Calculated properties

With DFT (r2SCAN), we obtain for Tl3AgCr4O14 (C2/c) a thallium 6s occupation number per atom of 1.9, a barycentre of the filled part of the Tl 6s band referenced to the valence band edge Ev of -2.50 eV, a thallium 6p occupation number per atom of 0.4, a barycentre of the filled part of the Tl 6p band referenced to the valence band edge Ev of -3.71 eV, a silver 4d occupation number per atom of 9.7 and a barycentre of the filled part of the Ag 4d band referenced to the valence band edge Ev of -1.47 eV.